{"compound": "clean (110) surface of GaP", "system": "etch step HF(g) → F (on 1 Ga) + H (on 1 P) (HF splitting its H-F bond, starting over Ga and P), periodic surface cell, 1.25 nm² in area", "method": "RPBE//r²SCAN+rVV10", "remark": "not checked against measurements", "activation barrier (from the adsorbed state) [eV]": 0.18, "transition-state energy (relative to the separated reactants) [eV]": -0.09, "reverse barrier [eV]": 0.50}
{"compound": "hydroxylated monoclinic HfO2(-111) surface (2.3 terminal OH/nm², 2.3 bridging OH/nm²)", "system": "Cu atom (in C5H12CuSi; bonded to 2 C, and to 2 O of the surface) of the adsorbed product of the step O-H* + Cu(hfac)(vtms) → O-Cu(vtms)* + Hhfac (vtms = vinyltrimethylsilane), adsorbed at an areal density of 0.76/nm²", "method": "HSE06 ΔSCF on r²SCAN+rVV10 geometries", "remark": "not checked against measurements; the product may have lower forms; less sure for a transition metal in a compound", "core-level Cu 2p3/2 binding-energy shift (relative to Cu bonded to 2 O and 2 C in gaseous Cu(hfac)(vtms)) [eV]": -1.13}
{"compound": "Ni3Si", "space_group": "Pm-3m", "system": "V migration by the interstitial mechanism", "method": "r2SCAN meta-GGA", "Bader charge of V (in the lowest state) [e]": 1.16, "magnetic moment of V (in the lowest state) [μB]": 1.04, "relaxation volume (in the lowest state) [Å³]": 22.7, "shortest V-Ni distance (in the lowest state) [Å]": 2.46, "shortest V-Si distance (in the lowest state) [Å]": 2.60}
{"compound": "tetragonal P4mm PbTiO3 (001) grown on a SrO-terminated SrRuO3(001) bottom electrode and capped with an Al(001) top electrode, in short circuit", "system": "thickness 17 cation planes, TiO2 ending, SrRuO3 (cubic perovskite) and Al (fcc) strained to fit the film, abrupt monodomain, downward polarization", "method": "RPBE on r²SCAN+rVV10 geometries", "remark": "not checked against measurements; an electrode reconstructed; carriers spilled into the film in r2SCAN+rVV10, so barriers and fields reflect a pinned band edge, not the interface", "out-of-plane electric field in the film (negative if it opposes the polarization) [MV/cm]": -0.2}
{"compound": "the Pd vacancy on Si-terminated MnP-type PdSi(011)", "system": "ideal cut, lowest-energy termination", "method": "r2SCAN meta-GGA", "remark": "not checked against measurements; its lowest form is Si vacancy plus Si on Pd's site; a lower path may exist; this ideal face wouldn't be stable in equilibrium", "Vineyard attempt frequency (across [100]) [THz]": 16, "magnitude of the saddle's imaginary frequency (across [100]) [THz]": 2.4}
{"compound": "TiN", "space_group": "Fm-3m", "system": "open step along [11-2] on the N-terminated (111) surface, vicinal (243), 8.9 Å terraces, step height one layer, no reconstruction, lowest-energy PBEsol edge termination at mid-range μ, minimum edge CN = 3 on N, N deficit of 1 per period vs. bulk plus terraces", "method": "DFT (PBEsol)", "remark": "the same calculation in r2SCAN+rVV10 missed its lab check; the unreconstructed terrace may be unstable against steps", "step formation energy per period (chemical potentials midway between the pure elements' limits) [meV]": -1738, "step formation energy per length (chemical potentials midway between the pure elements' limits) [meV/Å]": -336.9, "step formation energy per period (Ti-rich, at pure Ti's chemical potential) [meV]": -3681, "step formation energy per period (N-rich, at pure N's chemical potential) [meV]": 206}
{"compound": "initially bare Ge(100), with buckled dimers (p(2×2)), then modified (added F: 7.8 per nm²)", "system": "recoil ejection of F from the surface, kick along the outward normal to the F atom, which has 1 F-Ge bond to the surface and is outermost, 1.28 nm² cell at 0 K", "method": "r²SCAN molecular dynamics", "remark": "this method missed its lab check on differences between elements' cohesive energies", "threshold recoil energy [eV]": 5.34, "ratio of the threshold recoil energy to the frozen-atom removal energy": 1.08}
{"compound": "Mn at the Σ9 (221)[1-10] symmetric tilt grain boundary in fcc Rh", "system": "substituting for Rh, 1.15 solute atoms per nm²", "method": "r²SCAN + Landauer transport", "remark": "this method missed its lab check on pure metals' clean boundaries; what a magnetic solute adds depends strongly on the functional; may not be converged", "specific resistance of one spin channel alone (spin up) [fΩ m²]": 0.874, "specific resistance of one spin channel alone (spin down) [fΩ m²]": 0.910}
{"compound": "P42/nmc tetragonal HfO2 containing 6.25% aluminum and 3.12% molybdenum on the metal sites", "system": "fully relaxed Hf29Al2MoO64 supercell, one special quasi-random structure", "method": "DFT (PBEsol)", "remark": "not checked against measurements; the tetragonal cell is distorted, and is tetragonal only on average", "shortest edge of the pseudocubic cell [Å]": 5.036, "middle edge of the pseudocubic cell [Å]": 5.060, "longest edge of the pseudocubic cell [Å]": 5.224}
{"compound": "amorphous multicomponent oxide with In, Ga and Zn cations in a mole ratio of 1:3:2", "system": "Ga atom (bonded to 4 O; 3.89 Å from the defect) at an O vacancy (charge 0; the missing O was bonded to 3 Ga; nearest metals Ga at 1.6 Å, Ga at 2.5 Å, Zn at 2.6 Å, Ga at 2.6 Å and Ga at 3.3 Å)", "method": "r2SCAN meta-GGA", "remark": "not checked against measurements; a learned potential made the glass; with the core hole its sign may differ", "initial-state Ga 1s binding-energy shift (relative to its element's mean in the defect-free film) [eV]": 0.24, "initial-state Ga 1s binding-energy shift (relative to the same atom without the defect) [eV]": 0.23}
{"compound": "clean wurtzite ZnO(10-10)", "system": "ordered monolayer of the carboxylic acid C7H6O2 (R-COOH → RCOO* + H*, R = phenyl, H* on a surface anion), packing density 3.98 molecules/nm², 2 per supercell", "method": "r²SCAN+rVV10 on rev-vdW-DF2 geometries", "remark": "not checked against measurements", "reaction energy per molecule (from the uncoated surface and the gas, negative if favourable) [eV]": -2.59}
{"compound": "BN", "space_group": "F-43m", "system": "S on N's site next to a vacancy of B, charge -1, spin 1/2, about C3v symmetry, nucleus: B with 4 N at 1.55 to 1.57 Å, 6.09 Å from the atom with the most spin, mean of 3 alike", "method": "HSE06 hybrid DFT", "remark": "in a test radical the isotropic part was over 25% off the all-electron value", "isotropic ¹¹B hyperfine coupling a [MHz]": 1.11, "axial ¹¹B hyperfine coupling b (A∥ = a + 2b) [MHz]": 0.34}
{"compound": "Ce-doped tetragonal HfO2 (P42/nmc) with 12.5% of the cation sites substituted", "system": "-2% biaxial strain relative to the polar phase's (001) plane, lowest-energy orientation for this phase, one Hf28Ce4O64 SQS cell", "method": "HSE06 on r²SCAN+rVV10 geometries", "remark": "the same calculation in r2SCAN+rVV10 missed its lab check; the tetragonal cell is distorted, and is tetragonal only on average", "energy relative to the polar Pca21 film [meV per formula unit]": 30.4}
{"compound": "the second transition state in the aqueous oxidation of the Si-Si bond of SiF2-Si on an edge of a ten-atom cage cut from silicon and capped with H, as on a (100) face (a cluster model of silicon) by H2O2 with F⁻", "system": "3 further explicit waters, etchant at 1 mol/L, its parts already together, multistep oxidation; at this point: 2 Si-O bonds form, Si-Si breaks, O-O breaks and 3 H transfers", "method": "ωB97M-V/SMD//B3LYP-D4", "Si-Si Wiberg bond order (bond to the leaving group)": 0.61, "intrinsic atomic orbital charge on the central Si [e]": 1.42, "intrinsic atomic orbital charge on the leaving Si [e]": -0.06, "Si-O Wiberg bond order (forming bond)": 0.41}
{"compound": "the reactant complex of the gas-phase ligand exchange YCp3 + AlH3 → YHCp2 + AlH2Cp", "system": "singlet", "method": "PW6B95-D3(BJ)//ωB97X-D3(BJ)", "remark": "not checked against measurements", "enthalpy at 298 K relative to the separated reactants [kJ/mol]": -55.0}
{"compound": "amorphous multicomponent oxide with In, Ga and Zn cations in a mole ratio of 1:1:2", "system": "metal atom (of those within 4 Å) whose 1s level changes most at interstitial H (charge +1)", "method": "LAK ΔSCF on r²SCAN geometries", "remark": "not checked against measurements; a learned potential made the glass; some sites include a lasting rearrangement of the glass", "scatter (1σ) of the core-level Ga 2p binding-energy shift (over 11 sites where that is Ga) [eV]": 0.23, "scatter (1σ) of the core-level In 3d binding-energy shift (over 6 sites where that is In) [eV]": 0.25, "scatter (1σ) of the core-level Zn 2p binding-energy shift (over 17 sites where that is Zn) [eV]": 0.30}